Simulation summary

reaction Ta(NH2)Cp(CO)2* → TaCp(CO)2* + NH2* on N-terminated ε-TaN(10-11) / rev-vdW-DF2 (remark: further bonds break past the saddle) / breaking Ta-N bond distance at the TS 2.98 angstrom / ν_imag of the transition state (magnitude, slab frozen) 163 1/cm / transition-state net Bader charge of the adsorbate -1.69 e / ZPVE correction to the forward barrier height -0.05 eV